Calculated properties

1. Ti<sub>2</sub>NbCN<sub>2</sub> (Immm, No. 71), (0 0 1) surface, thickness t = 9.1 Å: DFT-PBE density of states within about 0.2 eV of the Fermi energy 0.470 states/eV per atom
2. W<sub>3</sub>Ge<sub>2</sub>Si<sub>4</sub> (Fmm2, No. 42), (1 0 0) surface, thickness t = 4.6 Å: DFT-r2SCAN density of states within about 0.2 eV of the Fermi energy 0.586 states/eV per atom
3. TiTaGe<sub>2</sub>Si<sub>2</sub> (F222, No. 22), (1 1 0) surface, thickness t = 6.3 Å: vdW-DF density of states within about 0.2 eV of the Fermi energy 0.541 states/eV per atom
4. TaVC (P3m1, No. 156), (11-20) surface, thickness t = 4.5 Å: DFT-PBEsol density of states within about 0.2 eV of the Fermi energy 0.926 states/eV per atom
5. ZrSn<sub>2</sub> (Fddd, No. 70), (0 1 0) surface, thickness t = 4.8 Å: DFT-PBE density of states within about 0.2 eV of the Fermi energy 0.759 states/eV per atom
6. HfSeTe (P3m1, No. 156), isolated sheet, number of layers: 1: MS2 density of states within about 0.2 eV of the Fermi energy 0.206 states/eV per atom
7. TaNbSe8 (P422), (100) surface, 18.0 Å film: DFT-PBE density of states within about 0.2 eV of the Fermi energy 0.286 states/eV per atom
8. L12 AuAg<sub>3</sub> (Pm-3m, No. 221), (1 1 1) surface, thickness t = 9.4 Å: PBEsol+D3(BJ) (remark: doubtful) density of states within about 0.2 eV of the Fermi energy 0.211 states/eV per atom
9. TiVSi<sub>4</sub> (P2<sub>1</sub>/m, No. 11), (0 1 0) surface, thickness t = 5.3 Å: DFT-PBEsol density of states within about 0.2 eV of the Fermi energy 0.593 states/eV per atom
10. PtGe<sub>2</sub> (Pnnm, No. 58), (1 0 0) surface, thickness t = 8.6 Å: DFT-PBE density of states within about 0.2 eV of the Fermi energy 0.630 states/eV per atom
11. S phase (MgCuAl<sub>2</sub>), (0 0 1) surface, thickness t = 14.1 Å: DFT-PBE density of states within about 0.2 eV of the Fermi energy 0.372 states/eV per atom
12. PdNiGeSi (Pmn2<sub>1</sub>, No. 31), (1 0 0) surface, thickness t = 6.9 Å: DFT-PBEsol density of states within about 0.2 eV of the Fermi energy 0.430 states/eV per atom
13. Au<sub>2</sub>Cu (P-3m1, No. 164), (0001) surface, thickness t = 19.8 Å: DFT-PBEsol (remark: doubtful: the k-mesh, or the interpolation on it, may be too coarse) density of states within about 0.2 eV of the Fermi energy 0.292 states/eV per atom
14. MnP-type PdGe: DFT-PBEsol density of states within about 0.2 eV of the Fermi energy 0.279 states/eV per atom
15. Ga<sub>2</sub>CO (P3m1, No. 156), (11-20) surface, thickness t = 10.0 Å: BLYP (remark: doubtful) density of states within about 0.2 eV of the Fermi energy 0.092 states/eV per atom
16. TiSnS<sub>4</sub> (P2/m, No. 10), isolated sheet, 2-layer-thick film: PBE+D3(BJ) (remark: doubtful) density of states within about 0.2 eV of the Fermi energy 0.137 states/eV per atom